RPBE on r²SCAN geometries gives an extra Zn atom in amorphous W39Si23N38 (relaxed from the largest voids, mean over sites) (remark: not checked against measurements; a learned potential made the glass; an estimate, as the glass settled further at some sites; the glass settled further at some sites) a solution energy (against bulk Zn) of 0.42 eV.
optB86b-vdW on r²SCAN geometries gives Ni_Al in NbAl₃ (niobium trialuminide) (I4/mmm) (the lowest of the inequivalent sites) (remark: not checked against measurements) a solution energy (against bulk Ni and bulk Al) of 0.36 eV.